DFT results

| Crystal | Method | Remark | Result |
|---|---|---|---|
| gas-phase reaction Ru(C2H5)Cp(CO)2 → Ru(C2H5)(CO)2 + Cp | CCSD(T)//PBE0-D3(BJ) | not checked against measurements | heat of reaction, ΔH, at 298 K 398.1 kJ mol⁻¹ |
| gas-phase reaction BH2Et → BH + C2H6 | ωB97M-V//PBE0-D3(BJ) | not checked against measurements | ΔrH(298 K) 353.6 kJ mol⁻¹; reaction Gibbs free energy at 298 K and 1 bar 318 kJ mol⁻¹; reaction Gibbs free energy at 500 K and 1 bar 294 kJ mol⁻¹; reaction Gibbs free energy at 700 K and 1 bar 271 kJ mol⁻¹ |